## Mn at the Σ5 (001) twist grain boundary in bcc Mo, substituting for Mo, 2.01 solute atoms per nm²
PBEsol results
remark: the functionals differ on the solute's moment
magnetic moment of the Mn solute: 1.21 μB

## Mn at the Σ3 (112)[1-10] symmetric tilt grain boundary in fcc Cu, substituting for Cu, 1.6 solute atoms per nm²
PBEsol results
magnetic moment of the Mn solute: 3.63 μB